Calculated properties

Q: What does PET-OMAD-S (machine-learned potential) give for CSi$_9$ (space group #119)?
A: The E$_f$ is 0.14 eV atom⁻¹.

Task: estimate the DFT-PBEsol result for YBi$_2$O$_4$Cl (space group #123) ((110) biaxial strain, ε = +0.75%).
Answer: total energy per atom referenced to zero strain 0.774 meV per atom and half-trace of the in-plane stress tensor (compression negative) 1.278 GPa

Q: What does MACE-MPA-0 (machine-learned potential) give for ZrTi$_2$VSi$_8$ (space group #25)?
A: The bulk elastic modulus is 132 GPa.

Q: What does HSE06@PBE give for a 2D slab of ordered MoS$_{0.5}$Se$_{1.5}$ (-3% uniaxial strain along the shortest lattice vector)?
A: The calculated direct band gap is 2.065 eV.

Q: What does DFT-PBE give for InGa3Sb4 (space group P-43m) (-0.75% biaxial strain in the (111) plane)?
A: The total energy per atom referenced to zero strain is 1.243 meV per atom and the half-trace of the in-plane stress tensor (compression negative) is -0.726 GPa.

Task: estimate the DFT (LDA) result for LiCoNbO$_4$ (space group #95).
Answer: net magnetization 0.43 μB/atom

Q: What does MACE-MPA-0 (machine-learned potential) give for CdZn$_5$S$_6$ (space group #156) (+3% biaxial (0001) strain at constant perpendicular cell length)?
A: The total energy per atom referenced to zero strain is 16.56 meV per atom and the half-trace of the in-plane stress tensor (compression negative) is 3.873 GPa.

Q: What does PET-OMAD-S (machine-learned potential) give for Hf$_3$Nb$_2$CN$_4$ (space group #166) (under +3.6% shear between [1$\bar{1}$00] and [0001])?
A: The total energy per atom referenced to zero strain is 8.698 meV per atom and the shear stress component is 7.020 GPa.